r2SCAN+rVV10 run on Ag3IrCl7 (Cm) finished: formation energy per atom = -0.65 eV per atom
DFT (r2SCAN) run on La3AuIn2 (P4/mmm) finished: formation energy per atom = -0.70 eV per atom